## amorphous InGaZnO₄ slab, bare before 3.4 HCl per nm² were added, recoil ejection of Cl from the surface, single recoil event of 4.921 eV, Cl knocked outward at 0° to the surface normal, starting 0.01 Å below the highest atom, 1 Cl-In bond to the substrate, 1.16 nm² supercell at 0 K
r2SCAN molecular dynamics results
remark: the fragment may still share charge with the slab where its flight was stopped; a learned potential made the glass
surface-normal KE of Cl (t = 10.3 fs): 4.34 eV
surface-normal KE of Cl (t = 20.8 fs): 3.45 eV
surface-normal KE of Cl (t = 34.3 fs): 2.57 eV
surface-normal KE of Cl (t = 47.8 fs): 1.98 eV
surface-normal KE of Cl (t = 64.3 fs): 1.52 eV
surface-normal KE of Cl (t = 82.3 fs): 1.23 eV